Simulation summary

crystal & symmetry & system & method & result \\
\hline
Sc5AsSe4 & Immm & (100) surface, 7.6 Å film & MGGAC & N(E) within ~0.2 eV of E$_F$ 0.604 states/eV per atom \\
rutile CrO$_2$ & #136 & - & vdW-DF-cx & N(E) within ~0.2 eV of E$_F$ 0.244 states/eV per atom; spin polarization P close to the Fermi level 100 %; largest local magnetic moment (spin contribution) 2.023 μB \\
Ca$_3$Ge$_2$In$_3$Ir(10$\bar{1}$0) surface & #189 & 19.0 Å thick & DFT-r2SCAN & N(E) within ~0.2 eV of E$_F$ 0.579 states/eV per atom \\
BaInTeO6 & P312 & - & HISS & N(E) within ~0.2 eV of E$_F$ 0.847 states/eV per atom \\